First-principles data

Hf3O8V (Immm)
functional: HSE06
remark: doubtful: the cell and its end members may not have kept one structure
energy of mixing from VO2 and HfO2 in the P42/mnm structure: 35.21 meV/atom

HfO8V3 (Immm)
functional: LDA
remark: doubtful: it includes the strain energy of another functional's geometry
energy of mixing from VO2 and HfO2 in the P42/mnm structure: 72.52 meV/atom

HfO4V (I4_1md)
functional: r2SCAN
remark: doubtful: the cell and its end members may not have kept one structure
energy of mixing from VO2 and HfO2 in the P42/mnm structure: 71.69 meV/atom